Calculated properties

| Compound | Space group | Case | Method | Result |
|---|---|---|---|---|
| α-Al2O3 | R-3c | C on Al's site next to interstitial O, charge +1, C1 symmetry | RPBE at r2SCAN's lattice | mean C–O distance (defect C to 4 O neighbours) 1.415 Å; 2nd shortest d(O–C) at the defect 1.408 Å |
| low quartz (SiO$_2$) | - | C$_\text{Si}$, C2-symmetric defect with net charge 0 | HSE06 at r2SCAN's lattice | mean C–O distance (defect C to 4 O neighbours) 1.382 Å |